First-principles data

When orthorhombic hafnium titanium nitride (HfTiN) (Pmn2$_1$) (uniaxial strain ε = +2.4% along [010]) is calculated with PBE, the maximum first-shell Hf–neighbour separation r$_{max}$ is 2.253 Å and the mean transverse normal strain is -0.924 %.
We ran PBE on monoclinic iron cobalt boride (Fe$_3$CoB$_4$) (Pm) (uniaxial strain ε = -1.5% along [010]) and found that its a is 3.984 Å, its unit-cell edge length b is 2.926 Å, its c-axis length is 5.409 Å, its theoretical density is 7.103 g/cm^3, its average nearest-neighbor distance is 1.953 Å and its shortest bond length from Co to its first coordination sphere is 2.091 Å.
We ran PBEsol on orthorhombic CN$_3$Nb$_3$Ta (Pmm2) (uniaxial strain ε = +1% along [001]) and found that its V/N is 10.8 Å³/atom.
When monoclinic C$_2$N$_2$S$_2$Sr (C2/c) (uniaxial strain ε = -2.4% along [010]) is calculated with PBE, the strain energy per atom is 0.873 meV per atom and the uniaxial stress σ (positive in tension) is -0.577 GPa.
We ran PET-OMat-S (machine-learned potential) on orthorhombic titanium niobium silicide (TiNb$_2$Si$_6$) (C222) and found that its E$_{form}$ is -0.54 eV per atom.
We ran r2SCAN on monoclinic zirconium titanium platinum silicide (Zr$_2$TiPtSi$_4$) (Pm) (+2% equibiaxial strain in (001)) and found that its density of states N(E) averaged over approximately E$_F$ ± 0.2 eV is 0.469 states/eV per atom, its strain energy per atom is 2.770 meV per atom and its average in-plane stress (tensile positive) is 1.961 GPa.
We ran PBE on hexagonal O$_2$SY$_2$ (P$\bar{3}$m1) (+2% equibiaxial strain in (11$\bar{2}$0)) and found that its lattice strain perpendicular to the (11$\bar{2}$0) planes is -1.506 %.
We ran SevenNet-l3i5 (machine-learned potential) on orthorhombic ordered Ge$_{0.5}$Si$_{0.5}$O$_2$ (Cmmm) (remark: without LO-TO splitting) and found that its highest optical phonon frequency at Γ is 851 1/cm.
When unstrained LaRu3Si2 (phase not stated) is measured, the band gap is 0 eV (a metal, no gap). We ran r2SCAN on hexagonal lanthanum ruthenium silicide (LaRu$_3$Si$_2$) (P6/mmm) (+4.5% equibiaxial strain in (0001)) and found that its theoretical bandgap energy is 0.00 eV.
We ran PBE on tetragonal ordered Zr$_{0.5}$Hf$_{0.5}$O$_2$ (P$\bar{4}$m2) and found that its theoretical density is 8.113 g/cm^3, its average nearest-neighbor distance is 2.077 Å, its a is 3.608 Å, its c-axis length is 5.247 Å and its mean bond length between the Hf site and its 4 nearest neighbours is 2.076 Å.
We ran revTPSS on rock-salt BaO (under an applied pressure of 2 GPa) and found that its hole eff. mass (directional harmonic avg.) is 0.991 m0.
We ran RPBE on rock-salt LaP (remark: without LO-TO splitting) and found that its highest optical phonon frequency at Γ is 154 1/cm.